Calculated properties

manganese gallium arsenide (Mn₃GaAs) (P4/nmm) was studied in r²SCAN, where its energetic preference for ferromagnetism over the lowest-lying alternative ordering equals -104 meV per magnetic atom.

Within GGA-PBEsol, copper titanium sulfide (Cu₃Ti₃S₈) (R-3m) is found to have a volume of 17.1 Å³ per atom.